DFT results

GFN1-xTB (tight binding) run on ordered Si0.75Ge0.25C, two-dimensional structure (remark: doubtful: the cell and its end members may not have kept one structure) finished: mixing enthalpy ΔH_mix with respect to SiC and GeC in the same 2D structure = -27.19 meV atom⁻¹